First-principles data

r2SCAN+rVV10 predicts that the SF6 adsorption complex on clean Pt(111) (coverage 0.94 per nm², intact) has a shortest nonbonded F···Pt distance between adsorbate F and surface Pt of 3.21 angstrom and a largest Δr(S–F) upon adsorption of 0.004 angstrom.